First-principles data

α-NaAlO2 (space group R-3m), Cd substituting for Al, under +1.2% of biaxial strain in the (0001) plane (on the ordered crystal's own axes), 1 in 7 | DFT (LDA) | total spin magnetic moment of the cell: 1 μ_B | largest atomic spin magnetic moment: 0.139 μ_B
Ga4TeSe2S (space group P3m1, #156), Si dopant on a Ga site (Si_Ga) (site 3 of 4), 1 in 16 | PBE+D3(BJ) (remark: doubtful) | total spin magnetic moment of the cell: 0.194 μ_B | largest atomic spin magnetic moment: 0.016 μ_B